Computed values

Crystal, Symmetry, Case, Method, Remark, Result
CdLi2SiO4, "Pmn21, no. 31", -, DFT (r2SCAN), -, averaged Li self-IFC 80 N/m; averaged Cd self-IFC 159 N/m; averaged Si self-IFC 714 N/m; averaged O self-IFC 274 N/m
CuTi2O10P2, "P21/c, no. 14", at 300 K, DFT (r2SCAN), -, cubic force at classical thermal amplitudes (% of harmonic) 13; percentage contribution of four-phonon processes to the scattering of heat-carrying phonons 21; percentage contribution of tunneling to thermal conductivity 18
hexagonal Ga2S3, "P61, no. 169", conduction electrons, r2SCAN + spin-orbit coupling, -, thermopower at room temperature for a doping level of 1e+18 cm⁻³ -334 μV/K; thermopower at room temperature for a doping level of 1e+19 cm⁻³ -152 μV/K; thermopower at room temperature for a doping level of 1e+20 cm⁻³ -51 μV/K; thermopower at room temperature for a doping level of 1e+21 cm⁻³ -44 μV/K
YBiTe3, R3m, at 300 K, r2SCAN+rVV10, -, frequency below which phonons contribute 50% of κ_L in 100 nm grains 38 cm^-1; frequency below which phonons contribute 90% of κ_L in 100 nm grains 77 cm^-1
Ga4GeSb2Se, "I-42m, no. 121", free holes, r2SCAN + spin-orbit coupling, "The undoped crystal's own electrons and holes change the coefficient by 10 μV/K or more up to 10¹⁹ per cm³ at 600 K and up to 10¹⁹ at 900 K, and the second set's often at heavier doping and lower temperature too. Those values, of which some even have their sign reversed, hang on the gap, and on giving electrons and holes the same relaxation time. r2SCAN usually makes a gap too narrow. HSE06 gives these bands a gap of 0.58 eV", maximum S²σ/τ at room temperature 6.7 ×10¹⁰ W/(m K² s); maximum S²σ/τ at 600 K 24 ×10¹⁰ W/(m K² s); maximum S²σ/τ at 900 K 48 ×10¹⁰ W/(m K² s)
ZnZr3N, "Cmcm, no. 63", -, DFT (r2SCAN), -, electron-phonon coupling parameter λ_ep 0.52; proportion of the total e-ph coupling strength λ carried by the three lowest-lying branches 32 %; superconducting critical temperature T_c 1.5 K; anisotropic T_c 1.8 K; critical temperature T_c estimated with McMillan's equation 1.7 K; Allen-Dynes superconducting critical temperature 1.8 K
Ni2La3BaO8, "Amm2, no. 38", -, r2SCAN+U, has imaginary modes; without LO-TO splitting, highest Γ-point phonon frequency 639 cm^-1
CsNiC2N2Br, "I4/mmm, no. 139", -, hybrid DFT (HSE06), -, high-frequency dielectric constant 3.14; RI 1.77; optical birefringence 0.007; below-gap reflectance 0.078; optical polarizability 14.6 Å³ per formula unit
PbS, "Cmcm, no. 63", conduction electrons, r2SCAN + spin-orbit coupling, "The undoped crystal's own electrons and holes change the coefficient by 10 μV/K or more up to 10¹⁸ per cm³ at 900 K, and the second set's often at heavier doping and lower temperature too. Those values hang on the gap, and on giving electrons and holes the same relaxation time. r2SCAN usually makes a gap too narrow. HSE06 gives these bands a gap of 1.29 eV", thermopower at room temperature for a doping level of 1e+18 cm⁻³ -506 μV/K; thermopower at room temperature for a doping level of 1e+19 cm⁻³ -320 μV/K; thermopower at room temperature for a doping level of 1e+20 cm⁻³ -160 μV/K; thermopower at room temperature for a doping level of 1e+21 cm⁻³ -46 μV/K
Bi3Sc4Te, "Cmmm, no. 65", -, PBEsol + spin-orbit coupling, -, ρ_a(300 K) 26 uOhm cm; electrical resistivity along the b axis at room temperature 25 uOhm cm; resistivity ρ_c at room temperature 26 uOhm cm
lanarkite-type Pb2O5Se, -, free holes, r2SCAN + spin-orbit coupling, -, thermopower at 600 K for a doping level of 1e+18 cm⁻³ 735 μV/K; thermopower at 600 K for a doping level of 1e+19 cm⁻³ 537 μV/K; thermopower at 600 K for a doping level of 1e+20 cm⁻³ 341 μV/K; thermopower at 600 K for a doping level of 1e+21 cm⁻³ 162 μV/K
zircon-type VErO4, -, -, DFT (r2SCAN), -, √⟨u²⟩ per Cartesian component for Er at 0 K 0.030 Å; √⟨u²⟩ per Cartesian component for V at 0 K 0.036 Å; √⟨u²⟩ per Cartesian component for O at 0 K 0.060 Å
KCuZrS3, Cmcm, at 300 K, DFT (r2SCAN), -, frequency below which phonons contribute 50% of κ_L in 100 nm grains 69 cm^-1; frequency below which phonons contribute 90% of κ_L in 100 nm grains 167 cm^-1
ZrBa2Te2S2, "I4/mmm, no. 139", at 600 K, r2SCAN+rVV10, -, "κ_L 1.5 W/(m K); isotopically pure lattice thermal conductivity 1.5 W/(m K); polycrystalline lattice thermal conductivity (100 nm grain size) 1.3 W/(m K); thermal diffusivity of the lattice 1.1 mm²/s; isochoric volumetric heat capacity 1.30 MJ/(m³ K); anharmonic linewidth/frequency (heat-capacity-weighted, %) 7.1"
Hf3Lu4O12, "P-1, no. 2", at 300 K, DFT (r2SCAN), -, median mean free path (MFP) of heat-conducting phonons 64 nm; median heat-carrier speed 2.7 km s⁻¹; median τ_ph (heat carriers) 19 ps
Ca3Sb2, P-3m1, -, r2SCAN+rVV10, -, high-frequency edge of the phonon DOS 235 cm^-1; highest zone-centre LO frequency 224 cm^-1; centroid of the phonon DOS 131 cm^-1; Debye temp. (from avg. phonon frequency) 252 K; largest phonon band gap 0 cm^-1; E_ZPE 24.4 meV/atom